DFT results

crystal, method, remark, result
film of ε-GaSe(0001) on rhombohedral Al₄C₃(0001), r²SCAN+rVV10 with HSE06 band edges, -, valence band step from the substrate to the film -0.829 eV; conduction band step from the substrate to the film -1.19 eV
Nb3Bi on amorphous ZrO2, r2SCAN, a learned potential made the glass, metal work function after separation from the dielectric 4.01 eV; unrelaxed work of separation 0.953 J m⁻²
"fcc Cu(110) with a B2 HoMg(110) overlayer, fit 3", r²SCAN+rVV10, -, separation work 2.86 J m⁻²; shortest film–substrate distance 2.49 Å; contact potential difference -0.759 eV
"cubic TiN(100) with a trigonal Co₂AlSi₂(011̄1) overlayer, fit 2", r²SCAN+rVV10, -, separation work 1.54 J m⁻²; shortest film–substrate distance 1.90 Å; contact potential difference 1.89 eV
α-Al(111) with a face-centered cubic Ag(111) overlayer, r²SCAN+rVV10, -, separation work 2.32 J m⁻²; shortest film–substrate distance 2.76 Å; contact potential difference 0.499 eV
fcc Cu(100)/rhombohedral CaGa₂As₂(101̄4), r²SCAN+rVV10 with HSE06 band edges, this method failed a lab check: a barrier's change between two metals on one substrate, Schottky barrier Φn 0.745 eV; Schottky barrier Φp -0.342 eV
Ca(001) deposited on Ta₂C(011̄2), r²SCAN+rVV10, -, ideal work of separation (W_sep) 1.99 J m⁻²; Wad (capped at 2γ_metal) 1.10 J m⁻²; contact angle θ 0 degrees; interlayer distance at the interface 2.05 Å
"monoclinic LaNbO₄(110) with a trigonal MgBr₂(0001) overlayer, fit 3", r²SCAN+rVV10, -, separation work 0.268 J m⁻²; shortest film–substrate distance 3.13 Å; dipole-induced potential shift at the interface 0.0553 eV
Fd-3m Ti2C(100) on Fm-3m LuS(100), r²SCAN+rVV10, -, separation work 1.72 J m⁻²; shortest film–substrate distance 2.36 Å; contact potential difference 1.57 eV
film of tetragonal AgAuF₄(110) on cubic SrN₂O₆(110), r²SCAN+rVV10 with HSE06 band edges, -, valence band step from the substrate to the film 1.87 eV; conduction band step from the substrate to the film -1.61 eV
monoclinic MoO₂(100)/orthorhombic ScAlN₂(100) [wurtzite (11-20)], r²SCAN+rVV10 with HSE06 band edges, this method failed a lab check: a barrier's change between two metals on one substrate, Schottky barrier Φn 2.55 eV; Schottky barrier Φp 1.66 eV
"tetragonal BaO₂(110) with a fcc Pt(100) overlayer, fit 3", r²SCAN+rVV10, this method failed a lab check: work of separation, separation work 1.18 J m⁻²